Computed values

[r2SCAN+rVV10] Sn(NMe2)4 adsorbed on fluorinated bixbyite In2O3(111), with 3.4 bridging F per nm², coverage 0.56 per nm², intact (remark: a bond of the surface opens): shortest bond length between an N atom of the adsorbate and an In atom of the surface = 2.31 Å, shortest bond length between an Sn atom of the adsorbate and an F atom of the surface = 2.16 Å, maximum adsorption-induced Sn–N bond length change = 0.152 Å, maximum adsorption-induced C–N bond length change = 0.040 Å, maximum adsorption-induced C–H bond length change = -0.015 Å